Simulation summary

## ZrFe4Sn (F-43m, #216)
r2SCAN results
optical absorption per unit volume of a small spherical particle in water between 400 and 700 nm: 13 μm²/μm³
optical absorption per unit volume of a small spherical particle in water between 700 and 1350 nm: 3.1 μm²/μm³

## Pt3CuAs8 (R-3, #148)
r2SCAN results
optical absorption per unit volume of a small spherical particle in water between 400 and 700 nm: 8.7 μm²/μm³
optical absorption per unit volume of a small spherical particle in water between 700 and 1350 nm: 3.0 μm²/μm³

## Cu3Ag (C2/m)
r2SCAN results
optical absorption per unit volume of a small spherical particle in water between 400 and 700 nm: 31 μm²/μm³
optical absorption per unit volume of a small spherical particle in water between 700 and 1350 nm: 0.93 μm²/μm³

## Sr2Pd3P3 (Immm, #71)
r2SCAN results
optical absorption per unit volume of a small spherical particle in water between 400 and 700 nm: 18 μm²/μm³
optical absorption per unit volume of a small spherical particle in water between 700 and 1350 nm: 9.9 μm²/μm³

## AgIn3As2Te2 (P-4m2, #115)
r2SCAN+rVV10 results
optical absorption per unit volume of a small spherical particle in water between 400 and 700 nm: 8.2 μm²/μm³
optical absorption per unit volume of a small spherical particle in water between 700 and 1350 nm: 1.9 μm²/μm³

## Ag2SbTe3 (Immm, #71)
r2SCAN+rVV10 results
optical absorption per unit volume of a small spherical particle in water between 400 and 700 nm: 13 μm²/μm³
optical absorption per unit volume of a small spherical particle in water between 700 and 1350 nm: 4.9 μm²/μm³

## Ti3TaTe8 (R-3m, #166)
r2SCAN+rVV10 results
optical absorption per unit volume of a small spherical particle in water between 400 and 700 nm: 13 μm²/μm³
optical absorption per unit volume of a small spherical particle in water between 700 and 1350 nm: 9.3 μm²/μm³

## La2PdAl7 (I41md)
r2SCAN results
optical absorption per unit volume of a small spherical particle in water between 400 and 700 nm: 13 μm²/μm³
optical absorption per unit volume of a small spherical particle in water between 700 and 1350 nm: 4.1 μm²/μm³

## Zr4ZnAs (P4/mcc)
r2SCAN results
optical absorption per unit volume of a small spherical particle in water between 400 and 700 nm: 17 μm²/μm³
optical absorption per unit volume of a small spherical particle in water between 700 and 1350 nm: 5.2 μm²/μm³

## Sr2Au3InAl4 (P-4m2)
r2SCAN results
optical absorption per unit volume of a small spherical particle in water between 400 and 700 nm: 22 μm²/μm³
optical absorption per unit volume of a small spherical particle in water between 700 and 1350 nm: 6.0 μm²/μm³

## TbRhGe2 (Immm)
r2SCAN results
optical absorption per unit volume of a small spherical particle in water between 400 and 700 nm: 14 μm²/μm³
optical absorption per unit volume of a small spherical particle in water between 700 and 1350 nm: 6.6 μm²/μm³

## BaPt2Al3 (Cmcm, #63)
r2SCAN results
optical absorption per unit volume of a small spherical particle in water between 400 and 700 nm: 18 μm²/μm³
optical absorption per unit volume of a small spherical particle in water between 700 and 1350 nm: 6.3 μm²/μm³

## Ag4ZnAl3 (I4/mmm, #139)
r2SCAN results
optical absorption per unit volume of a small spherical particle in water between 400 and 700 nm: 13 μm²/μm³
optical absorption per unit volume of a small spherical particle in water between 700 and 1350 nm: 2.2 μm²/μm³

## LaSc3 (Imm2, #44)
r2SCAN results
optical absorption per unit volume of a small spherical particle in water between 400 and 700 nm: 17 μm²/μm³
optical absorption per unit volume of a small spherical particle in water between 700 and 1350 nm: 4.7 μm²/μm³

## BaMg2In2 (P4/nmm)
r2SCAN results
optical absorption per unit volume of a small spherical particle in water between 400 and 700 nm: 17 μm²/μm³
optical absorption per unit volume of a small spherical particle in water between 700 and 1350 nm: 8.7 μm²/μm³

## Ba2PdGa10 (I4/mmm)
r2SCAN results
optical absorption per unit volume of a small spherical particle in water between 400 and 700 nm: 13 μm²/μm³
optical absorption per unit volume of a small spherical particle in water between 700 and 1350 nm: 5.2 μm²/μm³

## Ag4ZnAl7 (P-3m1, #164)
r2SCAN results
optical absorption per unit volume of a small spherical particle in water between 400 and 700 nm: 8.2 μm²/μm³
optical absorption per unit volume of a small spherical particle in water between 700 and 1350 nm: 1.8 μm²/μm³

## SrMg5Sn3 (Cmcm, #63)
r2SCAN results
optical absorption per unit volume of a small spherical particle in water between 400 and 700 nm: 7.9 μm²/μm³
optical absorption per unit volume of a small spherical particle in water between 700 and 1350 nm: 1.7 μm²/μm³

## Ba2Zr2O5 (Imma, #74)
r2SCAN results
optical absorption per unit volume of a small spherical particle in water between 400 and 700 nm: 5.6 μm²/μm³
optical absorption per unit volume of a small spherical particle in water between 700 and 1350 nm: 6.0 μm²/μm³

## Ni6GeSi (P4/mmm, #123)
r2SCAN results
optical absorption per unit volume of a small spherical particle in water between 400 and 700 nm: 22 μm²/μm³
optical absorption per unit volume of a small spherical particle in water between 700 and 1350 nm: 4.4 μm²/μm³

## Y3Rh2Ag (P4/mmm, #123)
r2SCAN results
optical absorption per unit volume of a small spherical particle in water between 400 and 700 nm: 25 μm²/μm³
optical absorption per unit volume of a small spherical particle in water between 700 and 1350 nm: 7.0 μm²/μm³

## Zn2In3Ga7 (P2/m, #10)
r2SCAN results
optical absorption per unit volume of a small spherical particle in water between 400 and 700 nm: 5.4 μm²/μm³
optical absorption per unit volume of a small spherical particle in water between 700 and 1350 nm: 1.3 μm²/μm³

## Y6AgAu5 (Cmmm)
r2SCAN results
optical absorption per unit volume of a small spherical particle in water between 400 and 700 nm: 31 μm²/μm³
optical absorption per unit volume of a small spherical particle in water between 700 and 1350 nm: 6.5 μm²/μm³

## Ca3Ir2Zn3 (Cmcm)
r2SCAN results
optical absorption per unit volume of a small spherical particle in water between 400 and 700 nm: 18 μm²/μm³
optical absorption per unit volume of a small spherical particle in water between 700 and 1350 nm: 5.6 μm²/μm³